First-principles data

formula & symmetry & system & functional & remark & maximum zone-center phonon frequency (no LO-TO splitting) [cm-1] \\
\hline
trigonal Zr$_{2}$CN$_{4}$ & P$\bar{3}$m1 & - & GGA-PBEsol & without LO-TO splitting & 2081 \\
trigonal Sr$_{2}$CaO$_{3}$ & P$\bar{3}$m1 & - & PET-OMAD-S (machine-learned potential) & without LO-TO splitting & 458 \\
hexagonal CuIn & P6$_{3}$/mmc & -1.5% uniaxial strain along [1-100] & GGA-PBEsol & doubtful: the k-mesh, or the interpolation on it, may be too coarse; without LO-TO splitting & 243 \\
hexagonal TiZr$_{3}$Nb$_{2}$N$_{6}$ & P$\bar{6}$m2 & - & GGA-PBEsol & without LO-TO splitting & 663 \\
tetragonal LaBiO$_{2}$Se & I4mm & - & r²SCAN & without LO-TO splitting & 434 \\
orthorhombic Fe$_{3}$PtNi$_{2}$ & Cmmm & - & r²SCAN & without LO-TO splitting & 274 \\
triclinic TlHHfF$_{6}$ & P1 & - & SevenNet-0 (machine-learned potential) & without LO-TO splitting & 1624 \\
triclinic InPS$_{3}$Se & P1 & +3% uniaxial strain along [001] & r²SCAN & without LO-TO splitting & 539 \\